[ωB97X-D3(BJ)] gas-phase proton-transfer reaction BH₂CH₃ + H₂ → BH₃ + CH₄: length of the new boron–hydrogen bond in the first reaction product = 1.20 Å, MBO of the newly formed B–H bond in product 1 = 0.98, Hirshfeld charge q(B) in the first product = 0.18 e, length of the newly formed H–C bond in the second product = 1.10 Å, Mayer bond order of the new H-C bond in the second product = 1.00